First-principles data

rock-salt magnesium selenide (Fm-3m), selenium-site arsenic, 1 in 16 by r²SCAN -> energy of substitution 2.89 eV